Simulation summary

1. bare Ru(0001) surface, one impact of a neutral 5 eV O atom, incidence along the surface normal, lateral distance 0.77 Å to an Ru at the top and 1.30 Å to an Ru 2.0 Å below the top, slab temperature 0 K, at peak projectile force: r2SCAN molecular dynamics (remark: the total energy wasn't well conserved; one trajectory, not a mean) projectile's kinetic energy 2.34 eV
2. bare monoclinic HfO2(-111) slab, one impact of a neutral 25 eV He atom, incidence along the surface normal, lateral distance 0.80 Å to the O atom 1.2 Å below the top and 1.59 Å to the Hf atom 1.2 Å below the top, slab temperature 0 K, at peak projectile force: r2SCAN molecular dynamics (remark: the total energy wasn't well conserved; one trajectory, not a mean) projectile's kinetic energy 4.94 eV